Simulation summary

Within r2SCAN+rVV10, PbCdBr4 in #88 is found to have an E_f of -1.01 eV per atom. Within DFT (r2SCAN), Zr3Ni4Sn3 in I-4m2 is found to have an E_f of -0.61 eV per atom. Sb2TeSe2 in #14 was studied in r2SCAN+rVV10, where its E_f equals -0.21 eV per atom. Ge2Nb9S6 in P-62m was studied in DFT (r2SCAN), where its E_f equals -0.92 eV per atom.